DFT results

Within HSE06 + one-dimensional multiphonon theory, F at an interstitial site in monoclinic hafnium(IV) oxide (P21/c) (spin magnetic moments of 1 and 0 μB in charge states 0 and -1, respectively, metastable in charge state -1) (remark: the host also self-traps holes; from an extrapolated curve; such values missed their lab check badly, and real capture can be far faster) is found to have a hole capture cross section by direct multiphonon emission at 300 K for the defect in charge state -1 of 1.2e-14 cm², a hole capture cross section by direct multiphonon emission at 150 K for the defect in charge state -1 of 2.4e-14 cm², a hole capture cross section by direct multiphonon emission at 450 K for the defect in charge state -1 of 7.6e-15 cm², a hole trapping coefficient at 300 K via direct multiphonon emission, trap charge state -1 prior to capture of 7.9e-08 cm³/s and an activation energy of the hole capture cross section near 300 K for charge state -1 of -0.03 eV.
The etch step (*Si)2(*SiH)Si(NH2) + H2O(g) → (*Si)2(*SiH)Si(OH) + NH3(g) (H2O replacing NH2) on (NH2 + H)/Si(100)-(2×1) (one pair on each dimer, every NH2 on the same side of the row) (lateral cell size: 1.18 nm²) was studied in transition-state theory on rev-vdW-DF2//r2SCAN+rVV10 (remark: r2SCAN+rVV10 missed its lab check on barriers), where its log10 reaction rate (s⁻¹ per free site, from gas, 1 Torr, 25 °C) equals -3.8, its log10 reaction rate (s⁻¹ per free site, from gas, 1 Torr, 250 °C) equals -1.6, its log10 reaction rate (s⁻¹ per free site, from gas, 1 Torr, 600 °C) equals -0.4, its decadic logarithm of the barrier-crossing rate constant in s⁻¹ from the adsorbed state at 25 °C equals -1.5, its decadic logarithm of the barrier-crossing rate constant in s⁻¹ from the adsorbed state at 250 °C equals 3.9 and its decadic logarithm of the barrier-crossing rate constant in s⁻¹ from the adsorbed state at 600 °C equals 6.7.
the gas-phase dissociative electron attachment e⁻ + AcOtBu → (CH3)3COC(O)CH2 + H⁻ (parent molecule: tert-butyl acetate) was studied in PBE0-D3(BJ)//ωB97X-D3(BJ) (remark: not checked against measurements), where its thermochemical threshold at 0 K equals 3.46 eV.
the cleavage of the Si–O bond in the Al silicate model cluster Si(OH)3-OAl(OH)2(H2O) by aqueous HF in the presence of H3O⁺ (associative route in 1 M pre-associated etchant with 3 extra explicit solvent waters) was studied in r2SCAN-D4/SMD//B3LYP-D4 (remark: this method missed its lab check; includes the metal's uptake of water; the metal may hold too few waters; forms with a further bridge, which can be much lower, were left out), where its ΔGRC relative to isolated reactants (T = 25 °C) equals -48.4 kJ mol⁻¹, its Gibbs free energy of the first transition state (Si-F bond formation) relative to the separated reactants at 25 °C equals -6.2 kJ mol⁻¹, its Gibbs free energy at 25 °C of adduct intermediate Int1 referenced to the infinitely separated reactants equals -11.6 kJ mol⁻¹, its Gibbs free energy of the second transition state (H transfer) relative to the separated reactants at 25 °C equals 5.0 kJ mol⁻¹, its relative Gibbs energy of the adduct INT2 (25 °C, separated reactants as zero) equals -21.6 kJ mol⁻¹ and its ΔG‡ for Si-O bond cleavage via TS3 measured from the separated reactants at 25 °C equals -9.5 kJ mol⁻¹.
The reaction InCl* + 2 F* → In vacancy + InF2Cl(g) at a top In atom (originally bonded to 3 O and 3 F) on fluorinated (111) facet of bixbyite In2O3 carrying 3.4 F per square nanometre (in-plane supercell area: 1.78 nm2) was studied in ωB97M-V//r2SCAN+rVV10 (remark: not checked against measurements), where its desorption energy of the etching product equals 6.43 eV.
The band of the bend of OH bonded to two Al (the higher in wavenumber of 2 such; 2 modes per cell) at the reacting site after the step O-H* + HfCl4 → O-HfCl3* + HCl on hydroxylated α-Al2O3(0001), with 15.3 bridging OH per nm² (1.4 nm² cell) was studied in rev-vdW-DF2 (remark: such values missed their lab check in r2SCAN+rVV10; the product may have lower forms), where its harmonic vibrational frequency (intensity-weighted average) equals 920 cm⁻¹.
the aqueous reaction SiF3(N(SiH3)2) + H2O2 → SiF3(OOH) + SiH3(NHSiH3) (undissociated molecules at 1 mol/L in pure water, no explicit solvent) was studied in LC-ωPBE-D3(BJ)/SMD//B3LYP-D4 (remark: checked against only a few measurements), where its ΔrG(25 °C) equals 10.9 kJ mol⁻¹.
Within r²SCAN, a Zn atom (with a share of the trapped electrons; neighbours O at 1.93 and 2.03 Å; nearest metal Zn at 2.42 Å; 1.53 Å from the defect) at an O vacancy (charge 0; the missing O was bonded to 1 In and 3 Zn; nearest metals Zn at 1.5 Å, Zn at 1.7 Å, Zn at 1.8 Å, In at 2.3 Å and Zn at 3.3 Å) in amorphous multicomponent oxide with In, Ga and Zn cations in a mole ratio of 1:1:4 (remark: such values missed their lab check; a learned potential made the glass) is found to have a C_Q(⁶⁷Zn) of 39.0 MHz and a quadrupolar asymmetry parameter ηQ of 0.54.
Within rev-vdW-DF2, Al_6 on clean GaN(10-10) (most stable configuration found, no reaction with the surface) (remark: the same calculation in r2SCAN+rVV10 missed its lab check; a larger cell may hold a lower, longer shape; the flat form isn't level) is found to have a −E_form per atom of the adsorbed cluster, relative to isolated adatoms (positive = stable) of 0.62 eV, a detachment energy of one atom to an isolated adatom of 0.59 eV, a formation energy per atom relative to the bulk metal of -0.17 eV, an average energy per atom needed to remove all atoms of the cluster from the surface to vacuum as free atoms of 3.51 eV, a splitting energy into 4-atom + 2-atom adsorbed clusters of 0.95 eV and a splitting energy into 3-atom + 3-atom adsorbed clusters of 1.41 eV.
Within RPBE-D3//r2SCAN+rVV10, SiH2(NHtBu)2 adsorbed on amorphous InGaZnO4 with 6.9 OH per nm² (coverage 0.43 per nm², intact) (remark: not checked against measurements; one small patch, and a learned potential made the glass; the surface is metastable, as it has a lower form; a bond of the surface opens) is found to have an Ead (negative values indicate attraction to the surface) of -1.55 eV.
Within RPBE//rev-vdW-DF2, the SiCl2 adsorbate on a Ni/Si-terminated NiSi(010) slab (bulk axes b < a < c) (remark: the same calculation in rev-vdW-DF2 missed its lab check) is found to have an adsorption energy, with more negative values meaning stronger binding of -1.91 eV and an E_f [HCl(g)/SiH4(g)/H2(g) reference] of -1.99 eV.
The reaction Mo(CO)6 → Mo(CO)5* + CO* at a full inhibitor layer of ethanol (bound by EtOH → C2H5O* + ½ H2; 6.7 per nm²), less one molecule per cell, on clean (110) surface of tungsten (1.48 nm² periodic slab model) was studied in optB88-vdW//r2SCAN+rVV10 (remark: not checked against measurements; the inhibitors move aside, over an unknown barrier; the reference layer relaxed to a lower form; the top may be a constrained point on the way into the layer), where its TS energy relative to separated reactants equals 2.05 eV and its ΔETS = ETS(with inhibitor) − ETS(without inhibitor), best site on each surface equals 6.55 eV.
Within CCSD(T)//ωB97X-D3(BJ), the gas-phase formation of Si(CH3)3(OCHO) and HCl from SiCl(CH3)3 and HCOOH by protonolysis is found to have a ΔH_rxn at 298 K of 1.9 kJ mol⁻¹.
the gas-phase dissociative ionization e⁻ + TaMeCl2 → TaCl2⁺ + CH3 + 2 e⁻ was studied in PBE0-D3(BJ)//ωB97X-D3(BJ) (remark: not checked against measurements; a ground state's spin is unsure), where its thermochemical threshold at 0 K equals 10.76 eV.
the gas-phase reaction Al(dmap)Cl2 → AlCl2 + dmap (dmap: 1-dimethylamino-2-propoxide) was studied in optB88-vdW//PBE0-D3(BJ) (remark: not checked against measurements), where its enthalpy of reaction at 298 K equals 527.1 kJ mol⁻¹.
Cu segregant at the O-terminated Ir(111)/SiO2(0001) coincidence interface (SiO2 as α-quartz) (most stable interstitial site, one solute atom per 0.83 nm², matched at 13:4 surface cells, rotated by 13.9°, SiO2 strained by -0.4% and -0.4%) was studied in r²SCAN (remark: not checked against measurements; an idealized interface, with no sites tried inside the SiO2; the partner has distorted), where its energy of the segregated solute minus that of the solute on a substitutional site in bulk Ir equals -0.78 eV.
Within ωB97X-D3(BJ), gaseous ZrF3⁺ (singlet, cation of: zirconium trifluoride) is found to have a distance from the zirconium centre to a ligand fluorine atom of 1.841 Å and an angle subtended at Zr by two F atoms of 111 °.
Within r²SCAN, an O atom (bonded to 4 In; 3.94 Å from the defect) at interstitial H (charge -1; as a hydroxyl; nearest metals In at 2.6 Å, In at 2.7 Å, In at 2.8 Å, In at 2.8 Å and Zn at 3.1 Å) in amorphous In-Ga-Zn oxide (In:Ga:Zn = 4:2:3) (remark: such values missed their lab check; a learned potential made the glass; it may ionize in a larger cell; metals trap two of the electrons, and in HSE06 such forms are almost never as stable as charge +1; includes a lasting rearrangement of the glass) is found to have a ¹⁷O quadrupole coupling constant (C_Q) of 2.65 MHz and a quadrupolar asymmetry parameter ηQ of 0.27.
B substituting for Al in aluminium nitride (AlN) (uncharged defects, concentration 1×10^20 cm^-3) was studied in r2SCAN + T-matrix and Boltzmann transport (remark: this method missed its lab check), where its lattice thermal conductivity perpendicular to the c axis at 300 K equals 268 W/m·K and its c-axis lattice thermal conductivity κL at 300 K equals 246 W/m·K.
Within GGA-PBEsol, HfO2 in the tetragonal P42/nmc structure with Mg replacing 9.38% of the cations, charge-balanced by vacancies on 4.69% of the O sites (unstressed, disorder represented by a single Hf29Mg3O61 quasirandom cell) (remark: the same calculation in r2SCAN+rVV10 missed its lab check; the tetragonal cell is distorted, and is tetragonal only on average; nearer to cubic than to tetragonal) is found to have a relative energy with respect to the ferroelectric Pca2_1 phase of -25.4 meV per formula unit.
Within PBEsol on HSE06 geometries, Mg substituting for Ti in antiferrodistortive strontium titanium trioxide (charge -1, spin 1/2, about C1 symmetry, nucleus: O with 2 Ti at 1.98 to 2.11 Å and 3 Sr at 2.68 to 2.79 Å, 2.38 Å from the atom with the most spin) (remark: this charge is never the stable one; some of the distortion may be the host's own) is found to have an isotropic part of the ¹⁷O hyperfine tensor of -22.9 MHz, an anisotropic ¹⁷O hyperfine coupling constant b (A∥ = a + 2b) of -52.9 MHz, a CQ(¹⁷O) of -5.29 MHz and a local spin population from Voronoi analysis of 0.350 electrons.
Ca2Zn3Sn6 (Cmcm) (r²SCAN meta-GGA geometry, axes labelled b, a, c from longest to shortest) was studied in PBEsol + Boltzmann transport with a constant mean free path (remark: the same calculation in r2SCAN missed its lab check; the mean Hall coefficient's sign depends on the scattering that is assumed), where its ordinary Hall coefficient R0 at 295 K in a weak field parallel to a (negative for electron-like carriers) equals 9.14 ×10⁻¹⁰ m³/C, its initial slope dρ_H/dB of the ordinary Hall resistivity for B ∥ b at 295 K (negative if electron-like) equals -6.74 ×10⁻¹⁰ m³/C, its 295 K low-field ordinary Hall coefficient (B along c, electrons negative, holes positive) equals 5.55 ×10⁻¹⁰ m³/C and its 295 K ordinary Hall coeff. (low field, avg. over directions, − for electrons, + for holes) equals 2.65 ×10⁻¹⁰ m³/C.
Within transition-state theory on optB88-vdW//r2SCAN+rVV10, the reaction O-H* + Ru(EtCp)(NC4H4) → O-Ru(EtCp)* + pyrrole (Ru(EtCp)(NC4H4) = (ethylcyclopentadienyl)(pyrrolyl)ruthenium) on amorphous MoO3 with 4.1 OH per nm² (a model of molybdenum's native oxide) (1.46 nm² cell, gas at 10 Pa) (remark: r2SCAN+rVV10 missed its lab check on sticking probabilities; an upper limit; from a constrained structure, not a true saddle; one patch of a glass that a learned potential made; with estimated vibrations) is found to have a log10 of the net rate per site in s⁻¹ at 150 °C, ignoring competing reactions of 4.2, a log10 of the net rate per site in s⁻¹ at 250 °C, ignoring competing reactions of 4.2, a log10 of the net rate per site in s⁻¹ at 350 °C, ignoring competing reactions of 4.1 and a log10 of the net rate per site in s⁻¹ at 450 °C, ignoring competing reactions of 4.1.
gaseous Ti(C7H7)(C5H4Me) (C7H7 has SMILES C1=CC=C[CH-]C=C1) (from the crystal with space group P21/c, 4 formula units per primitive cell, hypothetical packing copied from the Zr analogue) was studied in r2SCAN on geometries relaxed in each spin, where its energy of the S = 1 state relative to the S = 0 state equals 103 kJ/mol.